Calculated properties

- ordered Hf0.5Zr0.5O2 (Pc, #7), Al substituting for Hf complexed with a vacancy on the O sublattice (Al_Hf–V_O), polar orthorhombic, layer-by-layer Hf/Zr ordering on (001), defect charge -1, O site (nearest neighbors: 2 Hf at 2.13–2.25 Å, 2 Zr at 2.13–2.26 Å): DFT-r2SCAN (remark: such values missed their lab check, which had only other elements) ΔE_B(Zr 3d) w.r.t. perfect bulk (initial-state approx., 1 atom, 2.7 Å from defect center) -0.83 eV, ΔE_B(Zr 3d) w.r.t. perfect bulk (initial-state approx., 1 atom, 3.0 Å from defect center) -0.63 eV, ΔE_B(Zr 3d) w.r.t. perfect bulk (initial-state approx., 1 atom, 4.4 Å from defect center) -0.16 eV
- monoclinic ZrO2 (P2_1/c, #14), Cu substituting for Zr (Cu_Zr), net charge -3 e: DFT-r2SCAN (remark: such values missed their lab check, which had only other elements) ΔE_B(Zr 3d) w.r.t. perfect bulk (initial-state approx., 1 atom, 3.0 Å from defect center) -0.65 eV, ΔE_B(Zr 3d) w.r.t. perfect bulk (initial-state approx., 1 atom, 3.3 Å from defect center) -0.56 eV, ΔE_B(Zr 3d) w.r.t. perfect bulk (initial-state approx., 1 atom, 3.4 Å from defect center) -0.78 eV, initial-state chemical shift of the zirconium 3d binding energy, referenced to the perfect host, for the atom with the 3rd highest value among 3 distinct kinds located 3.5 Å from the centre of the defect -0.74 eV, Zr 3d BE shift vs. defect-free bulk in the initial-state approximation (single atom 3.5 Å from the defect centre, 2nd highest in value of 3 environments at this distance) -0.56 eV, zirconium 3d initial-state core-level shift (CLS) in binding energy with respect to the pristine crystal, for the one atom with the highest value among 3 inequivalent types 3.5 Å from the center of the defect -0.45 eV